According to r2SCAN, Co substituting for Ir at the (111) coherent twin boundary in Ir (Fm-3m, cubic) (remark: this method missed its lab check) has a change in the fault energy per 1% of sites (estimated for a dilute random solution) of -5.0 mJ/m².
According to r2SCAN, the F(O)–F(i) complex in alpha-quartz SiO2 (charge 0, atom: Si with 1 F at 1.59 Å and 3 O at 1.60 Å, 1.6 Å from the defect) has a Bader charge of Si (ground state) of 3.24 e and a change in the Bader charge of Si (from the perfect crystal) of 0.01 e.